{"compound": "amorphous SiO2 with 4.1 F per nm²", "system": "band of the Si-F stretch of F bonded to Si (mixed with the motion of the slab's own bonds; 4 modes per cell), 1.5 nm² cell", "method": "rev-vdW-DF2", "remark": "such values missed their lab check in r2SCAN+rVV10; one small patch, and a learned potential made the glass", "harmonic wavenumber (intensity-weighted mean) [cm-1]": 923}
{"compound": "diamond-cubic germanium", "space_group": "Fd-3m, #227", "system": "N_{Ge}-Si_{Ge} associate, at the measured lattice, charge 0, Cs symmetry, local vibrational mode: the highest of 5, shared by the defect's Si and N", "method": "HSE06", "harmonic wavenumber (64-site cell, one k-point) [cm-1]": 679}
{"compound": "AlN(10-10) with 1 ML NH2 atop surface Al and 1 ML H atop surface N (one per site)", "system": "band of the antisymmetric deformation of CH3 bonded to N (mixed with the antisymmetric deformation of CH3 bonded to C; scissor of CH2 bonded to C and N; 7 modes per cell) at the reacting site after the step N-H* + Hf(NEtMe)4 → N-Hf(NEtMe)3* + HNEtMe, cell area 0.9 nm²", "method": "r2SCAN+rVV10", "remark": "noisy force constants; the product may have lower forms", "harmonic wavenumber (intensity-weighted mean) [cm-1]": 1481, "harmonic wavenumber with D in place of H [cm-1]": 1069}
{"compound": "wurtzite beryllia", "space_group": "P63mc, #186", "system": "B_{Be}-V_{Be} associate, charge +1, C1 symmetry, local vibrational mode: the only one, mainly a stretch of O-B", "method": "RPBE at r2SCAN's lattice", "remark": "its lab check passed, but had no case like this; may lie within the host's longitudinal optical band", "harmonic wavenumber [cm-1]": 1101}
{"compound": "(110)-oriented silicon with hydrogen surface termination outside the reaction site", "system": "band of the bend of SiH bonded to three Si (6 modes per cell) at the reacting site before the step Cl* + H* → HCl(g) (at two bonded surface atoms (Si-Cl and Si-H)), cell area 1.3 nm²", "method": "PBEsol", "harmonic wavenumber (intensity-weighted mean) [cm-1]": 589}
{"compound": "β-Si3N4(0001) with NH2 and NH coverages of 6.0 and 6.0 nm⁻²", "system": "band of the wag of NH2 bonded to two Si (one mode per cell) at the reacting site after the step N-MoF5* + NH3 → N-MoF4(NH2)* + HF (earlier: MoF6 binds at N-H and loses F as HF; one surface proton had also moved), cell area 1.5 nm²", "method": "r2SCAN+rVV10", "remark": "such values missed their lab check in r2SCAN+rVV10; the product may have lower forms", "harmonic wavenumber [cm-1]": 1218, "harmonic wavenumber with D in place of H [cm-1]": 950}
{"compound": "hydroxylated α-Al2O3(0001), with 15.3 bridging OH per nm²", "system": "band of the Al-O stretch of OH bonded to two Al (one mode per cell) at the reacting site after the step O-H* + MoCl5 → O-MoCl4* + HCl, 1.4 nm² cell", "method": "rev-vdW-DF2", "remark": "such values missed their lab check in r2SCAN+rVV10; the product may have lower forms; less sure, as it couples to atoms that were held", "harmonic wavenumber [cm-1]": 699}
{"compound": "4H-silicon carbide", "space_group": "P63mc, #186", "system": "B_{C}-O_{i} associate, 4H polytype, charge +1, Cs symmetry, local vibrational mode: the 2nd highest of 4, an asymmetric Si-B-Si stretch", "method": "HSE06 at r2SCAN's lattice", "harmonic wavenumber [cm-1]": 1023}
{"compound": "monoclinic hafnia", "system": "Sn_{Hf}-N_{i} associate, charge 0, at a 3-fold site of O, C1 symmetry, local vibrational mode: the only one, mainly a stretch of O-N", "method": "PBEsol at r2SCAN's lattice", "remark": "its lab check passed, but had no case like this", "harmonic wavenumber [cm-1]": 1174}
{"compound": "diamond C(111):H surface (one H per top-layer C)", "system": "band of the symmetric Si-C stretch of CH3 bonded to Si (one mode per cell) at the reacting site after the step C-H* + SiMe3(NMe2) → C-SiMe3* + HNMe2, cell area 0.9 nm²", "method": "r2SCAN+rVV10", "remark": "the product may have lower forms", "harmonic wavenumber [cm-1]": 643, "harmonic wavenumber with D in place of H [cm-1]": 583}
{"compound": "cubic indium(III) phosphide", "space_group": "F-43m, #216", "system": "N_{P}-O_{P} associate, charge 0, Cs symmetry, local vibrational mode: the 2nd highest of 6", "method": "HSE06 at r2SCAN's lattice", "harmonic wavenumber (64-site cell, one k-point) [cm-1]": 448}
{"compound": "hexagonal gallium(III) nitride", "system": "Ge_{Ga}-N_{i} associate, charge 0, Cs symmetry, local vibrational mode: the 2nd highest of 5, mostly of atoms other than the defect's N", "method": "r2SCAN", "harmonic wavenumber [cm-1]": 933, "harmonic wavenumber (¹⁵N in place of ¹⁴N at the defect's N) [cm-1]": 931, "harmonic wavenumber (¹⁵N in place of ¹⁴N at an N 1.43 Å from the defect's N) [cm-1]": 906}
{"compound": "β-gallium(III) oxide", "space_group": "C2/m, #12", "system": "C_{O}-H_{i} associate, charge -1, at a 3-fold site of O, Cs symmetry, local vibrational mode: the highest of 4, mainly a stretch of C-H", "method": "RPBE at r2SCAN's lattice", "harmonic wavenumber [cm-1]": 3158}
{"compound": "ordered Hf0.5Zr0.5O2", "space_group": "Pc, #7", "system": "N_{i}, polar orthorhombic phase, Hf and Zr in alternate (001) planes, charge +1, C1 symmetry, local vibrational mode: the only one", "method": "PBEsol at r2SCAN's lattice", "remark": "its lab check passed, but had no case like this", "harmonic wavenumber [cm-1]": 1003}
{"compound": "hydroxylated cubic bixbyite In2O3(111) at a bridging OH coverage of 3.4 per nm²", "system": "band of the skeletal bend at Mo bonded to Cl and three O (mixed with the skeletal bend at In bonded to six O; 3 modes per cell) at the reacting site after the step O-H* + MoO2Cl2 → O-MoO2Cl* + HCl, cell area 1.8 nm²", "method": "r2SCAN+rVV10", "remark": "such values missed their lab check in r2SCAN+rVV10; the product may have lower forms", "harmonic wavenumber (intensity-weighted mean) [cm-1]": 339, "harmonic wavenumber with D in place of H [cm-1]": 339}
{"compound": "IGZO", "space_group": "P2/m, #10", "system": "V_{O}-H_{i} associate, Ga and Zn ordered in rows, charge +1, Cs symmetry, local vibrational mode: the highest of 3, mainly a stretch of Ga-H", "method": "r2SCAN", "harmonic wavenumber [cm-1]": 1172, "harmonic wavenumber (84-site cell, one k-point) [cm-1]": 1156, "harmonic wavenumber (D in place of the defect's H) [cm-1]": 846}
{"compound": "monoclinic ZrO2", "space_group": "P21/c", "system": "Al on Zr's site next to interstitial H, charge -2, C1 symmetry, local vibrational mode: the 3rd highest of 3", "method": "r2SCAN", "harmonic wavenumber [cm-1]": 957, "harmonic wavenumber (72-site cell, one k-point) [cm-1]": 961, "harmonic wavenumber (¹⁸O in place of ¹⁶O at an O 2.33 Å from the defect's H) [cm-1]": 952}
{"compound": "sinoite (disilicon dinitride oxide)", "system": "Al_{Si}-H_{i} associate, charge 0, C1 symmetry, local vibrational mode: the 2nd highest of 2, mostly of atoms other than the defect's H, in a phonon gap", "method": "HSE06 at r2SCAN's lattice", "remark": "its lab check passed, but had no case like this; may lie within the host's longitudinal optical band", "harmonic wavenumber [cm-1]": 824}
{"compound": "H-covered In0.5Ga0.5P(001)-2×2", "system": "band of the bend of PH bonded to Ga, In and P (the higher in wavenumber of 2 such; one mode per cell) at the reacting site before the step PH3(g) + H* → PH2* + H2(g) (at a surface P atom; with one H on each dimer), cell area 1.3 nm²", "method": "PBEsol", "harmonic wavenumber [cm-1]": 717}
{"compound": "Si0.5Ge0.5(100)-(2×1), with one H on each dimer atom", "system": "band of the bend of GeH bonded to three Si (2 modes per cell) at the reacting site after the step Si-H* + MoO2Cl2 → Si-MoO2Cl* + HCl, 1.2 nm² cell", "method": "r2SCAN+rVV10", "remark": "one random arrangement of the alloy; the product may have lower forms", "harmonic wavenumber (intensity-weighted mean) [cm-1]": 565, "harmonic wavenumber with D in place of H [cm-1]": 403}